bare (111) face of copper, reaction AlH3(NMe3) → AlH2(NMe3)* + H* (AlH3(NMe3) = trihydrido(trimethylamine)aluminium), in-plane cell area 0.88 nm², pressure of the gas 10 Pa
functional: transition-state theory on optB88-vdW//r2SCAN+rVV10
remark: r2SCAN+rVV10 missed its lab check on sticking probabilities; no saddle was found
log10 γ (γ = reaction probability per collision) at 250 °C: 0.0

a single Mo adatom on Co(0001) with Bi in a quarter of its top layer
functional: RPBE
remark: not checked against measurements; the adatom is metastable, as it's lower once it enters or rearranges the surface; the added element's arrangement is assumed
lowest hopping diffusion barrier: 0.676 eV
barrier for replacement of a surface-layer atom by the adatom (exchange process): 0.294 eV

Mg/Si co-substituted wurtzite GaN with cation-site fractions of 8.33% Mg and 8.33% Si, (0001)-oriented film at -2% biaxial strain, single Ga₄₀Mg₄Si₄N₄₈ special quasirandom structure
functional: r²SCAN
remark: not checked against measurements
lattice constant a: 3.113 Å
lattice parameter c: 5.221 Å

the reaction TaH(CH3)3Cl* → Ta(CH3)3Cl* + H* on Al-terminated Al3Ta(110)
functional: harmonic transition-state theory on rev-vdW-DF2
remark: this method missed its lab check on barriers
log10(kf/s⁻¹) at 200 °C: 7.7
log10(kf/s⁻¹) at 300 °C: 8.7
log10(kf/s⁻¹) at 400 °C: 9.4
common logarithm of the rate constant of the back reaction in s⁻¹ per site, at 300 °C and unit coverages: 9.3

amorphous In-Ga-Zn-O (In:Ga:Zn = 2:1:2), Zn atom (bonded to 4 O; 2.29 Å from the defect) at an O vacancy (charge +2; the missing O was bonded to 1 Ga and 3 Zn; nearest metals Ga at 2.1 Å, Zn at 2.2 Å, Zn at 2.3 Å, Zn at 2.7 Å and Zn at 3.2 Å)
functional: HSE06 on r2SCAN geometries
remark: such values missed their lab check; a learned potential made the glass; includes a lasting rearrangement of the glass
⁶⁷Zn quadrupolar coupling constant C_Q: 15.9 MHz

the reaction CH2CCH* → CHCCH* + H* on Si-terminated PtSi(011) (axes b < a < c)
functional: harmonic transition-state theory on optB88-vdW//rev-vdW-DF2
remark: the same calculation in rev-vdW-DF2 missed its lab check on barriers
log10(kf/s⁻¹) at 200 °C: 3.4
log10(kf/s⁻¹) at 300 °C: 5.1
log10(kf/s⁻¹) at 400 °C: 6.3
common logarithm of the rate constant of the back reaction in s⁻¹ per site, at 300 °C and unit coverages: 0.2

reaction SiClCH3* → SiCH3* + Cl* on Si-terminated ZrSi2(021) (axes c < a < b)
functional: harmonic transition-state theory on r2SCAN+rVV10//rev-vdW-DF2
remark: the same calculation in rev-vdW-DF2 missed its lab check on barriers
log10(kf/s⁻¹) at 200 °C: 8.2
log10(kf/s⁻¹) at 300 °C: 9.0
log10(kf/s⁻¹) at 400 °C: 9.6
common logarithm of the rate constant of the back reaction in s⁻¹ per site, at 300 °C and unit coverages: 2.1

bare (110) face of molybdenum, inhibitor layer of 1,3-dimethylimidazol-2-ylidene (bound by IMe → C5H7N2* + ½ H2), in-plane cell area 1.54 nm²
functional: RPBE//r2SCAN+rVV10
remark: r2SCAN+rVV10 missed its lab check on layers' densities and losses
differential reaction energy per molecule between coverages of 0 and 0.7 nm⁻²: -1.25 eV
differential reaction energy per molecule between coverages of 0.7 and 1.3 nm⁻²: -0.96 eV
differential reaction energy per molecule between coverages of 1.3 and 2 nm⁻²: -0.29 eV
differential reaction energy per molecule between coverages of 2 and 2.6 nm⁻²: 0.05 eV
differential reaction energy per molecule between coverages of 2.6 and 3.3 nm⁻²: 1.11 eV